HSE06 predicts that the Ta$_{Ba}$ defect in trigonal barium silicide in No. 164 (dopant: Ta, 5.56%) has a near-Fermi-level density of states (DOS, window half-width ≈ 0.4 eV) of 0.281 states/eV per atom.
r²SCAN predicts that the Ge$_{Al}$ defect (site 1 of 3) in Al$_6$Ni$_3$PtRu$_2$ in No. 123 (dopant: Ge, 4.17%) has a near-Fermi-level density of states (DOS, window half-width ≈ 0.4 eV) of 0.366 states/eV per atom.
r²SCAN gives the Ta$_{Hf}$ defect in HfN$_4$Zr$_4$ in No. 87 (1 out of 4) a near-Fermi-level density of states (DOS, window half-width ≈ 0.4 eV) of 0.370 states/eV per atom.
PBEsol gives AgAu$_3$Ga$_4$Mg$_4$Zr$_2$ in No. 6 a near-Fermi-level density of states (DOS, window half-width ≈ 0.4 eV) of 0.414 states/eV per atom and a mixing energy relative to Mg$_2$ZrAu$_2$Ga$_2$ and Mg$_2$ZrAg$_2$Ga$_2$ in the R$\bar{3}$m structure of 0.860 meV per atom.
SOGGA gives GeRh$_4$TiZn$_2$ in No. 123 a near-Fermi-level density of states (DOS, window half-width ≈ 0.4 eV) of 0.349 states/eV per atom.
r²SCAN gives Ge$_3$SiSn$_4$ in No. 25 a near-Fermi-level density of states (DOS, window half-width ≈ 0.4 eV) of 0.099 states/eV per atom.
LDA gives the Ir$_{Zr}$ (q = 0) defect in Ir$_5$PZr in No. 123 (calculated in a cell of 28 atoms) a near-Fermi-level density of states (DOS, window half-width ≈ 0.4 eV) of 0.652 states/eV per atom.
vdW-DF-C09 gives MnRh$_3$Zr$_4$ in No. 123 a near-Fermi-level density of states (DOS, window half-width ≈ 0.4 eV) of 0.793 states/eV per atom.
r²SCAN predicts that the Hg$_{In}$ defect in Au$_3$InPd in No. 15 (1 out of 6) has a near-Fermi-level density of states (DOS, window half-width ≈ 0.4 eV) of 0.280 states/eV per atom.
BEEF-vdW predicts that Ga$_2$MnRh$_3$ in No. 164 has a near-Fermi-level density of states (DOS, window half-width ≈ 0.4 eV) of 0.353 states/eV per atom, a spin polarisation near the Fermi level of 33.94 % and a maximum spin magnetic moment on a single atom of 3.658 Bohr magnetons.
HSE06 predicts that BaP$_3$Zn$_3$ in No. 223 has a near-Fermi-level density of states (DOS, window half-width ≈ 0.4 eV) of 0.148 states/eV per atom.
HISS gives Sc3Te2Se2 in P-1 a near-Fermi-level density of states (DOS, window half-width ≈ 0.4 eV) of 0.268 states/eV per atom.
HSE06 gives the W$_{Se}$ (q = 0) defect (site 2 of 4) in Mo$_2$NbSe$_8$W in No. 44 (calculated in a cell of 24 atoms) a near-Fermi-level density of states (DOS, window half-width ≈ 0.4 eV) of 0.338 states/eV per atom.
HSE06 predicts that Ta$_5$Si$_3$ (pentatantalum trisilicide) in No. 69 has a near-Fermi-level density of states (DOS, window half-width ≈ 0.4 eV) of 0.286 states/eV per atom.
HISS predicts that the Cl$_{As}$ defect in NiAs-type aluminium arsenide in No. 194 (1 out of 18) has a near-Fermi-level density of states (DOS, window half-width ≈ 0.4 eV) of 0.101 states/eV per atom.
LDA predicts that Cd substituting for In in LaPdIn4Ga2 in P4/mmm (1 in 16) has a near-Fermi-level density of states (DOS, window half-width ≈ 0.4 eV) of 0.327 states/eV per atom.